learned potential, on a structure that it relaxed and DFT didn't gives the trigonal NaC₆Sb₃(0001) surface in P3̄m1 (slab: large) a ML-potential ΔE_ads(OH) on the ML-relaxed, not DFT-relaxed, structure of 1.33 eV, a ML-potential ΔE_ads(OOH) on the ML-relaxed, not DFT-relaxed, structure of 4.76 eV and an OH adsorption energy minus OOH adsorption energy from a machine learning potential on its own optimised structure without DFT reoptimisation of -3.42 eV.